[r2SCAN with HSE06's shift] a-Si₃₁B₃₄C₁₆N₁₉ (at.%, density 2.394 g/cm³) (remark: a learned potential made the glass; this method failed a lab check: refractive index): real part of the refractive index at 633 nm = 3.050
[r2SCAN with HSE06's shift] non-crystalline Al19Nb15O66 (remark: a learned potential made the glass): theoretical Tauc gap = 4.50 eV, real part of the refractive index at 633 nm = 1.938
[r²SCAN] amorphous Si51Al38Ca11 oxynitride with 41% N (remark: a learned potential made the glass): zero-frequency dielectric constant = 8.44
[r²SCAN] amorphous Si89Ge11 oxide (remark: a learned potential made the glass): zero-frequency dielectric constant = 4.03
[r2SCAN+rVV10] a-(HfO₂)₀.₇₅₆(Ta₂O₅)₀.₁₂₂(Sc₂O₃)₀.₀₄₁(TiO₂)₀.₀₈₁ (remark: a learned potential made the glass): material density = 8.564 g/cm^3, elastic modulus (E) = 132 GPa, average cation coordination number = 6.27, bond length averaged over all bonds = 2.073 Å, ΔE_form = -3.54 eV/atom
[r²SCAN] a-Si₀.₆₃Al₀.₂₅Ca₀.₁₂O₀.₉₅₂N₀.₅₃₅ (remark: a learned potential made the glass): zero-frequency dielectric constant = 7.98
[r²SCAN] a-(HfO₂)₀.₇₁(Ta₂O₅)₀.₁₆₁(Al₂O₃)₀.₁₂₉ (remark: a learned potential made the glass): zero-frequency dielectric constant = 17.0
[r2SCAN+rVV10] a-(GeO₂)₀.₇₄(Nb₂O₅)₀.₁₂₁(TiO₂)₀.₁₀₄(Bi₂O₃)₀.₀₃₅ (remark: a learned potential made the glass): material density = 4.183 g/cm^3, elastic modulus (E) = 52.0 GPa, average cation coordination number = 4.52, bond length averaged over all bonds = 1.845 Å, ΔE_form = -2.10 eV/atom
[r²SCAN] a-(La₂O₃)₀.₉(Al₂O₃)₀.₁ (remark: a learned potential made the glass): zero-frequency dielectric constant = 25.3
[r2SCAN+rVV10] amorphous Si68Al32 oxynitride with 26% N (remark: a learned potential made the glass): material density = 2.795 g/cm^3, elastic modulus (E) = 140 GPa, average cation coordination number = 4.07, bond length averaged over all bonds = 1.714 Å, ΔE_form = -2.47 eV/atom
[r2SCAN with HSE06's shift] a-Ge₄₁As₂₀Te₃₉ (remark: a learned potential made the glass): real part of the refractive index at 1550 nm = 4.530
[r²SCAN] amorphous As42Sb6Se52 (remark: a learned potential made the glass): zero-frequency dielectric constant = 11.7
[r2SCAN+rVV10] amorphous As12Ge11Se77 (remark: a learned potential made the glass): material density = 4.287 g/cm^3, elastic modulus (E) = 13.7 GPa, mean coordination number (MCN) = 2.34, bond length averaged over all bonds = 2.389 Å, ΔE_form = -0.0481 eV/atom
[r²SCAN] a-Hf₀.₆₂La₀.₂₂Zr₀.₁₆O₀.₈₄₉N₀.₆₉₄ (remark: a learned potential made the glass): zero-frequency dielectric constant = 24.0
[r2SCAN with HSE06's shift] a-(SiO₂)₀.₈₀₂(B₂O₃)₀.₁₀₂(Li₂O)₀.₀₉₆ (remark: a learned potential made the glass): theoretical Tauc gap = 7.50 eV, real part of the refractive index at 633 nm = 1.485
[r2SCAN+rVV10] amorphous La50Te50 oxide (remark: a learned potential made the glass): material density = 5.677 g/cm^3, elastic modulus (E) = 50.4 GPa, average cation coordination number = 5.56, bond length averaged over all bonds = 2.326 Å, ΔE_form = -2.41 eV/atom
[r2SCAN with HSE06's shift] a-Al₀.₄₃Ba₀.₃₂Si₀.₂₅O₁.₁₃₉N₀.₂₁₇ (remark: a learned potential made the glass): theoretical Tauc gap = 4.45 eV, real part of the refractive index at 633 nm = 1.747
[r2SCAN with HSE06's shift] amorphous Zr82Si18 oxide (remark: a learned potential made the glass): theoretical Tauc gap = 5.19 eV, real part of the refractive index at 633 nm = 2.091
[r2SCAN+rVV10] a-SiO₁.₇₉₇N₀.₁₃₅ (remark: a learned potential made the glass): material density = 2.304 g/cm^3, elastic modulus (E) = 78.4 GPa, average cation coordination number = 3.98, bond length averaged over all bonds = 1.630 Å, ΔE_form = -2.78 eV/atom
[r2SCAN with HSE06's shift] amorphous As38Ge31Se31 (remark: a learned potential made the glass): real part of the refractive index at 1550 nm = 3.808
[r2SCAN with HSE06's shift] a-(Nb₂O₅)₀.₇₆(Ta₂O₅)₀.₂₄ (remark: a learned potential made the glass): theoretical Tauc gap = 4.15 eV
[r²SCAN] a-(La₂O₃)₀.₅₅₁(SiO₂)₀.₃₀₅(Nb₂O₅)₀.₁₄₄ (remark: a learned potential made the glass): zero-frequency dielectric constant = 21.3
[r²SCAN] amorphous Zn54Si30Ga16 oxide (remark: a learned potential made the glass): zero-frequency dielectric constant = 9.21
[r²SCAN] a-(SnO₂)₀.₅(GeO₂)₀.₃₃₇(In₂O₃)₀.₁₆₃ (remark: a learned potential made the glass): zero-frequency dielectric constant = 13.8